Calculated properties

Q: What does r2SCAN+rVV10 give for the reaction P-O + H2S → P-SH + H-O of one molecule with one P-O bond in phosphosilicate glass with one P to eight Si (modelled as Si32P4O74) (at one 1.58 Å bond picked for a low transition state, with the attacked P bonded to 4 O, and the leaving O to 1 P and 1 Si at an angle of 143° to the bond, with the molecule beside it, before it reacts) (remark: the glass is a bond-switching model)?
A: The distance from the attacked P to the leaving O is 1.57 Å, the distance from the attacked P to the molecule's S is 4.77 Å, the distance from the molecule's S to the transferred H is 1.34 Å and the distance from the leaving O to the transferred H is 4.96 Å.